Relaxed structures from a DFT study of Be on Si's site at the 90° Shockley partial in Si (Fd-3m)

They can include metastable forms and reference structures, such as a clean host or a free molecule. Learned potentials proposed many of the starting structures, and made any amorphous part.

The defect in the dipole's cell (BeSi575, charge -2), relaxed in r2SCAN:
576
Lattice="18.8602 -18.9094 0.0129 21.0645 18.9094 -0.0214 0 0 15.3992" pbc="T T T"
Si 19.636 -16.149 0.017
Si 21.824 -15.348 0.018
Si 15.064 -13.003 0.008
Si 21.736 -12.989 0.012
Si 17.284 -12.206 0.015
Si 23.921 -12.16 0.011
Si 10.547 -9.888 0.014
Si 17.26 -9.839 0.01
Si 23.899 -9.818 0.007
Si 19.485 -9.052 0.01
Si 19.521 -6.691 0.01
Si 8.26 -5.886 0.01
Si 15.069 -5.898 0.005
Si 21.749 -5.898 0.007
Si 28.341 -5.924 0.021
Si 28.393 -3.579 0.027
Si 15.17 -3.531 0.004
Si 21.86 -3.539 0.007
Si 3.677 -2.758 0.02
Si 17.444 -2.755 0.004
Si 24.094 -2.745 -0.002
Si 17.743 -0.406 0.013
Si 1.077 0.396 0.029
Si 20.265 2.749 0.005
Si 7.338 2.791 0
Si 13.744 2.896 0.016
Si 22.517 3.541 0.003
Si 36.203 3.539 0.003
Si 15.954 3.606 0.007
Si 29.356 5.774 0.02
Si 16.016 5.941 0.009
Si 22.624 5.9 0.003
Si 18.228 6.71 0.002
Si 24.871 6.671 0.003
Si 24.897 9.039 0.003
Si 11.643 9.065 -0.011
Si 18.248 9.056 0.004
Si 13.848 9.83 0.023
Si 20.457 9.848 -0.002
Si 27.133 9.823 0.014
Si 20.42 12.204 -0.004
Si 27.103 12.199 0.002
Si 16.02 12.942 -0.01
Si 22.63 12.994 -0.005
Si 22.533 15.353 -0.008
Si 18.101 16.137 -0.012
Si 3.343 -0.398 0.081
Si 7.628 0.428 0.071
Si 13.824 12.163 0.055
Si 30.604 -2.844 0.159
Si 13.35 0.613 0.263
Si 31.143 -0.596 0.623
Si 11.135 0.617 1.255
Si 33.335 -0.602 1.654
Si 11.721 -3.425 1.806
Si 10.577 2.869 1.758
Si 16.317 -16.143 1.935
Si 18.518 -15.346 1.943
Si 18.42 -12.988 1.936
Si 25.023 -12.958 1.921
Si 13.888 -12.263 1.932
Si 20.627 -12.197 1.936
Si 13.889 -9.869 1.927
Si 20.598 -9.84 1.931
Si 27.187 -9.816 1.905
Si 16.129 -9.065 1.937
Si 29.405 -9.09 1.925
Si 9.432 -9.048 1.938
Si 22.805 -9.039 1.933
Si 29.402 -6.771 1.931
Si 16.167 -6.688 1.94
Si 22.837 -6.689 1.931
Si 9.435 -6.643 1.93
Si 18.414 -5.907 1.936
Si 25.052 -5.904 1.923
Si 11.687 -5.825 1.869
Si 25.147 -3.551 1.925
Si 4.831 -3.536 1.949
Si 18.522 -3.542 1.94
Si 33.748 -2.891 1.926
Si 14.059 -2.7 1.908
Si 20.774 -2.749 1.929
Si 21.054 -0.397 1.912
Si 27.628 -0.42 1.877
Si 23.325 0.393 1.861
Si 37.703 0.404 1.913
Si 23.625 2.743 1.921
Si 4.073 2.761 1.933
Si 16.969 2.757 1.936
Si 32.719 3.372 1.907
Si 19.196 3.546 1.932
Si 25.919 3.484 1.904
Si 6.224 3.609 1.904
Si 12.711 3.731 1.921
Si 32.712 5.789 1.907
Si 19.3 5.902 1.928
Si 25.996 5.862 1.92
Si 12.734 6.039 1.93
Si 28.261 6.622 1.944
Si 14.949 6.741 1.934
Si 21.526 6.695 1.926
Si 8.341 6.77 1.861
Si 28.267 9.021 1.94
Si 14.953 9.069 1.944
Si 21.557 9.056 1.926
Si 17.153 9.847 1.93
Si 23.784 9.843 1.925
Si 17.115 12.19 1.928
Si 23.755 12.208 1.923
Si 19.308 12.989 1.922
Si 25.979 13.007 1.926
Si 19.207 15.34 1.913
Si 21.393 16.143 1.916
Si 21.075 18.503 1.926
Si 31.596 -6.007 2.022
Si 27.363 -2.776 1.953
Si 7.056 -2.707 1.957
Si 14.532 -0.372 2.009
Si 4.476 0.414 2
Si 16.75 0.402 1.961
Si 30.354 2.665 1.986
Si 31.576 -3.684 2.088
Si 6.79 -0.34 2.106
Si 29.83 0.348 2.305
Si 11.234 -0.341 3.463
Si 34.242 0.336 3.674
Si 9.467 3.685 3.694
Si 26.09 -9.065 3.837
Si 12.774 -9.036 3.845
Si 26.096 -6.737 3.848
Si 12.792 -6.635 3.825
Si 24.081 -2.755 3.846
Si 10.659 -2.649 3.754
Si 24.305 -0.4 3.821
Si 36.557 -0.414 3.784
Si 1.099 0.404 3.846
Si 26.524 0.373 3.77
Si 33.972 2.705 3.814
Si 13.685 2.784 3.827
Si 22.524 3.538 3.844
Si 36.2 3.526 3.832
Si 22.632 5.903 3.847
Si 9.449 6.01 3.763
Si 31.607 6.624 3.847
Si 24.881 6.679 3.84
Si 24.912 9.056 3.846
Si 20.411 12.194 3.847
Si 27.145 12.251 3.848
Si 22.62 12.984 3.846
Si 22.516 15.341 3.84
Si 18.104 16.148 3.837
Si 19.643 -16.145 3.867
Si 21.829 -15.342 3.869
Si 15.057 -13.015 3.855
Si 21.732 -12.991 3.861
Si 17.282 -12.217 3.859
Si 23.925 -12.192 3.856
Si 10.545 -9.879 3.861
Si 17.26 -9.851 3.857
Si 23.891 -9.849 3.854
Si 19.485 -9.061 3.856
Si 19.522 -6.7 3.856
Si 28.31 -6.033 3.853
Si 15.054 -5.871 3.863
Si 21.746 -5.902 3.854
Si 8.323 -5.807 3.864
Si 28.334 -3.725 3.86
Si 34.813 -3.609 3.877
Si 15.129 -3.494 3.869
Si 21.854 -3.547 3.85
Si 8.31 -3.391 3.854
Si 3.652 -2.767 3.864
Si 17.423 -2.742 3.866
Si 3.331 -0.406 3.87
Si 17.727 -0.392 3.921
Si 13.431 0.426 3.901
Si 20 0.397 3.871
Si 20.273 2.749 3.856
Si 26.991 2.703 3.871
Si 7.294 2.893 3.855
Si 15.901 3.555 3.856
Si 29.353 5.814 3.908
Si 15.993 5.907 3.858
Si 18.209 6.688 3.852
Si 11.642 6.776 3.851
Si 18.237 9.038 3.85
Si 11.638 9.096 3.857
Si 13.857 9.818 3.879
Si 20.446 9.838 3.851
Si 27.152 9.859 3.854
Si 13.84 12.14 3.91
Si 16.019 12.958 3.862
Si 30.468 -2.862 4.023
Si 29.336 3.411 3.964
Si 7.701 0.603 4.123
Si 29.913 -0.608 4.521
Si 9.906 0.608 5.124
Si 27.7 -0.608 5.523
Si 10.444 2.852 5.627
Si 11.71 -3.436 5.739
Si 33.412 -0.425 5.716
Si 37.69 0.395 5.705
Si 8.355 6.751 5.713
Si 21.096 18.511 5.743
Si 16.291 -16.154 5.785
Si 18.5 -15.358 5.79
Si 18.408 -12.998 5.788
Si 25.022 -12.943 5.795
Si 13.935 -12.213 5.783
Si 20.618 -12.208 5.787
Si 20.587 -9.851 5.785
Si 13.912 -9.836 5.77
Si 27.194 -9.825 5.758
Si 9.43 -9.053 5.789
Si 16.147 -9.051 5.781
Si 22.795 -9.058 5.778
Si 29.4 -9.061 5.793
Si 9.433 -6.651 5.786
Si 16.181 -6.683 5.778
Si 22.819 -6.711 5.78
Si 29.398 -6.738 5.801
Si 31.602 -5.995 5.843
Si 18.425 -5.905 5.78
Si 25.029 -5.938 5.774
Si 11.681 -5.834 5.764
Si 4.816 -3.552 5.78
Si 25.095 -3.603 5.777
Si 18.536 -3.546 5.779
Si 27.305 -2.891 5.768
Si 33.703 -2.79 5.783
Si 7.026 -2.71 5.771
Si 14.019 -2.696 5.818
Si 20.786 -2.749 5.778
Si 21.071 -0.399 5.789
Si 4.316 0.407 5.822
Si 16.591 0.408 5.845
Si 23.311 0.404 5.771
Si 4.078 2.773 5.781
Si 16.953 2.751 5.784
Si 23.605 2.755 5.779
Si 19.187 3.538 5.776
Si 25.882 3.523 5.779
Si 32.855 3.499 5.785
Si 6.234 3.631 5.799
Si 12.657 3.585 5.754
Si 12.702 5.93 5.761
Si 19.297 5.898 5.776
Si 25.976 5.891 5.778
Si 32.777 5.875 5.773
Si 14.916 6.696 5.784
Si 21.525 6.687 5.772
Si 28.235 6.658 5.807
Si 14.937 9.035 5.799
Si 21.556 9.048 5.773
Si 28.258 9.045 5.786
Si 17.145 9.817 5.776
Si 23.782 9.832 5.772
Si 17.119 12.159 5.772
Si 23.75 12.197 5.768
Si 19.304 12.988 5.771
Si 25.971 12.994 5.771
Si 19.211 15.346 5.765
Si 21.4 16.147 5.766
Si 31.576 -3.672 5.899
Si 6.525 -0.375 5.883
Si 14.268 -0.334 5.947
Si 30.627 2.68 5.887
Si 31.226 0.372 6.181
Si 9.813 -0.373 7.309
Si 26.788 0.334 7.546
Si 10.408 -2.682 7.597
Si 24.463 -0.406 7.641
Si 34.51 0.373 7.608
Si 9.463 3.677 7.587
Si 9.441 6 7.64
Si 19.637 -16.149 7.716
Si 21.825 -15.348 7.716
Si 15.064 -12.999 7.717
Si 21.736 -12.989 7.712
Si 17.287 -12.205 7.716
Si 23.921 -12.16 7.71
Si 10.547 -9.873 7.717
Si 17.26 -9.839 7.712
Si 23.899 -9.817 7.706
Si 12.783 -9.058 7.699
Si 19.486 -9.052 7.71
Si 26.107 -9.034 7.684
Si 12.814 -6.671 7.676
Si 19.521 -6.691 7.711
Si 26.13 -6.694 7.699
Si 8.26 -5.886 7.711
Si 15.07 -5.898 7.705
Si 21.748 -5.899 7.707
Si 28.342 -5.925 7.722
Si 28.389 -3.579 7.732
Si 34.804 -3.63 7.685
Si 8.184 -3.513 7.699
Si 15.17 -3.531 7.704
Si 21.858 -3.54 7.708
Si 3.678 -2.758 7.72
Si 17.444 -2.756 7.704
Si 24.093 -2.749 7.7
Si 17.743 -0.406 7.713
Si 36.72 -0.408 7.666
Si 1.077 0.396 7.73
Si 19.983 0.398 7.695
Si 20.26 2.748 7.703
Si 27.029 2.697 7.671
Si 34.003 2.709 7.725
Si 7.338 2.791 7.7
Si 13.743 2.895 7.716
Si 22.509 3.542 7.703
Si 36.216 3.544 7.706
Si 15.953 3.605 7.707
Si 29.358 5.824 7.723
Si 16.016 5.94 7.709
Si 22.62 5.902 7.702
Si 31.608 6.634 7.704
Si 11.645 6.742 7.682
Si 18.227 6.709 7.702
Si 24.866 6.675 7.707
Si 24.894 9.043 7.702
Si 11.643 9.065 7.69
Si 18.248 9.055 7.704
Si 13.849 9.828 7.724
Si 20.457 9.848 7.698
Si 27.13 9.828 7.714
Si 20.42 12.204 7.696
Si 27.102 12.203 7.7
Si 16.02 12.944 7.688
Si 22.63 12.994 7.695
Si 22.534 15.353 7.692
Si 18.102 16.136 7.689
Si 3.344 -0.398 7.781
Si 7.628 0.428 7.771
Si 29.343 3.424 7.757
Si 13.825 12.161 7.757
Si 30.603 -2.844 7.862
Si 13.349 0.613 7.963
Si 31.133 -0.597 8.376
Si 11.135 0.616 8.954
Si 33.34 -0.599 9.376
Si 11.72 -3.426 9.506
Si 10.577 2.868 9.459
Si 16.319 -16.144 9.645
Si 18.519 -15.346 9.641
Si 18.419 -12.988 9.638
Si 25.023 -12.958 9.621
Si 13.888 -12.262 9.642
Si 20.627 -12.197 9.635
Si 13.89 -9.869 9.632
Si 20.598 -9.84 9.632
Si 27.187 -9.816 9.605
Si 16.129 -9.065 9.64
Si 29.404 -9.09 9.625
Si 9.432 -9.049 9.647
Si 22.806 -9.039 9.633
Si 29.401 -6.77 9.634
Si 16.167 -6.688 9.641
Si 22.837 -6.688 9.631
Si 9.435 -6.643 9.631
Si 18.414 -5.906 9.637
Si 25.052 -5.903 9.625
Si 11.687 -5.827 9.57
Si 25.148 -3.551 9.628
Si 4.832 -3.537 9.649
Si 18.522 -3.542 9.64
Si 33.747 -2.892 9.63
Si 14.058 -2.701 9.608
Si 20.774 -2.749 9.63
Si 21.055 -0.398 9.613
Si 27.626 -0.42 9.595
Si 23.327 0.393 9.566
Si 37.703 0.402 9.619
Si 23.624 2.744 9.613
Si 4.072 2.761 9.633
Si 16.968 2.756 9.636
Si 32.719 3.373 9.65
Si 19.195 3.545 9.633
Si 25.915 3.485 9.623
Si 6.224 3.609 9.604
Si 12.71 3.73 9.621
Si 32.712 5.79 9.632
Si 19.3 5.901 9.628
Si 25.994 5.864 9.619
Si 12.734 6.038 9.63
Si 14.949 6.739 9.634
Si 21.525 6.695 9.628
Si 8.341 6.77 9.56
Si 28.266 9.023 9.635
Si 14.953 9.067 9.645
Si 21.557 9.056 9.626
Si 17.153 9.847 9.628
Si 23.783 9.843 9.626
Si 17.115 12.189 9.626
Si 23.755 12.208 9.623
Si 19.308 12.989 9.622
Si 25.98 13.006 9.627
Si 19.208 15.34 9.615
Si 21.394 16.143 9.615
Si 21.075 18.502 9.626
Si 31.594 -6.004 9.72
Si 27.364 -2.776 9.659
Si 7.056 -2.708 9.657
Si 14.531 -0.373 9.709
Si 4.476 0.414 9.7
Si 16.75 0.401 9.661
Si 28.257 6.626 9.669
Si 31.572 -3.68 9.797
Si 6.79 -0.34 9.806
Si 30.354 2.677 9.77
Si 29.817 0.357 10.047
Si 11.233 -0.342 11.163
Si 34.239 0.346 11.4
Si 9.466 3.684 11.394
Si 26.089 -9.064 11.538
Si 12.771 -9.039 11.55
Si 26.097 -6.736 11.549
Si 12.792 -6.638 11.526
Si 24.083 -2.75 11.548
Si 10.659 -2.65 11.454
Si 24.315 -0.396 11.526
Si 36.55 -0.415 11.486
Si 1.099 0.404 11.546
Si 26.529 0.394 11.482
Si 13.685 2.783 11.527
Si 22.529 3.537 11.545
Si 36.191 3.522 11.534
Si 22.634 5.902 11.546
Si 9.449 6.009 11.462
Si 24.883 6.677 11.545
Si 18.238 9.038 11.549
Si 24.913 9.054 11.545
Si 20.412 12.193 11.548
Si 27.146 12.247 11.547
Si 22.62 12.983 11.546
Si 22.516 15.341 11.54
Si 18.104 16.149 11.538
Si 19.642 -16.146 11.567
Si 21.828 -15.342 11.569
Si 15.057 -13.018 11.564
Si 21.732 -12.99 11.561
Si 17.279 -12.217 11.56
Si 23.924 -12.192 11.556
Si 10.545 -9.891 11.565
Si 17.261 -9.851 11.559
Si 23.891 -9.848 11.554
Si 19.486 -9.06 11.556
Si 19.524 -6.699 11.556
Si 28.31 -6.028 11.554
Si 15.053 -5.872 11.564
Si 21.748 -5.901 11.554
Si 8.323 -5.808 11.565
Si 28.343 -3.719 11.565
Si 34.814 -3.613 11.581
Si 15.129 -3.494 11.569
Si 21.857 -3.545 11.551
Si 8.31 -3.392 11.555
Si 3.653 -2.768 11.564
Si 17.423 -2.742 11.566
Si 3.331 -0.406 11.57
Si 17.727 -0.393 11.621
Si 13.431 0.425 11.6
Si 20 0.397 11.572
Si 20.277 2.749 11.554
Si 27.027 2.721 11.564
Si 33.963 2.716 11.569
Si 7.293 2.893 11.556
Si 15.902 3.554 11.557
Si 29.347 5.778 11.608
Si 15.993 5.906 11.558
Si 31.597 6.613 11.571
Si 18.21 6.687 11.552
Si 11.641 6.775 11.55
Si 11.637 9.094 11.557
Si 13.855 9.819 11.577
Si 20.446 9.837 11.551
Si 27.155 9.854 11.556
Si 13.839 12.141 11.61
Si 16.019 12.956 11.56
Si 30.469 -2.838 11.726
Si 7.702 0.603 11.823
Si 29.374 3.389 11.788
Si 29.964 -0.572 12.27
Si 9.906 0.608 12.823
Si 27.726 -0.59 13.224
Si 10.444 2.852 13.326
Si 11.71 -3.436 13.439
Si 33.377 -0.438 13.424
Si 37.69 0.395 13.404
Si 8.355 6.75 13.412
Si 21.095 18.51 13.442
Si 16.29 -16.153 13.485
Si 18.499 -15.359 13.49
Si 18.409 -12.998 13.488
Si 25.022 -12.943 13.494
Si 13.92 -12.212 13.483
Si 20.618 -12.207 13.487
Si 20.588 -9.85 13.484
Si 13.916 -9.837 13.471
Si 27.194 -9.826 13.458
Si 9.43 -9.057 13.49
Si 22.796 -9.056 13.478
Si 29.399 -9.061 13.493
Si 16.147 -9.046 13.48
Si 9.434 -6.654 13.486
Si 16.184 -6.68 13.477
Si 22.822 -6.708 13.48
Si 29.398 -6.739 13.5
Si 31.6 -5.991 13.541
Si 18.427 -5.902 13.48
Si 25.032 -5.933 13.474
Si 11.68 -5.835 13.464
Si 4.817 -3.554 13.48
Si 25.104 -3.596 13.476
Si 18.538 -3.544 13.479
Si 27.312 -2.873 13.466
Si 33.708 -2.79 13.483
Si 7.026 -2.71 13.471
Si 14.019 -2.696 13.518
Si 20.787 -2.747 13.478
Si 21.074 -0.398 13.489
Si 4.316 0.407 13.521
Si 16.592 0.408 13.545
Si 23.313 0.407 13.471
Si 4.076 2.773 13.481
Si 16.956 2.75 13.484
Si 23.616 2.757 13.478
Si 32.719 3.439 13.481
Si 19.192 3.538 13.475
Si 25.895 3.515 13.478
Si 6.233 3.631 13.499
Si 12.658 3.585 13.453
Si 32.788 5.821 13.471
Si 12.703 5.93 13.461
Si 19.298 5.898 13.476
Si 25.985 5.884 13.478
Si 28.245 6.648 13.508
Si 14.916 6.697 13.483
Si 21.527 6.686 13.472
Si 14.936 9.036 13.498
Si 21.557 9.047 13.473
Si 28.26 9.034 13.487
Si 17.144 9.817 13.475
Si 23.784 9.83 13.472
Si 17.118 12.158 13.472
Si 23.75 12.196 13.468
Si 19.304 12.988 13.47
Si 25.972 12.99 13.47
Si 19.211 15.345 13.465
Si 21.4 16.147 13.466
Si 31.579 -3.67 13.594
Si 6.525 -0.375 13.583
Si 14.268 -0.334 13.646
Be 30.62 2.681 13.58
Si 31.263 0.51 13.894
Si 9.813 -0.373 15.009
Si 26.789 0.354 15.235
Si 10.408 -2.681 15.296
Si 24.469 -0.403 15.338
Si 34.51 0.379 15.291
Si 29.39 3.377 15.327
Si 9.463 3.677 15.286
Si 9.441 6 15.339
Si 12.779 -9.059 15.395
Si 26.106 -9.034 15.383
Si 12.813 -6.673 15.375
Si 26.13 -6.694 15.398
Si 34.806 -3.635 15.382
Si 8.184 -3.513 15.398
Si 36.715 -0.408 15.362
Si 19.983 0.399 15.393
Si 27.065 2.714 15.372
Si 33.99 2.717 15.367
Si 31.599 6.618 15.378
Si 11.645 6.742 15.381
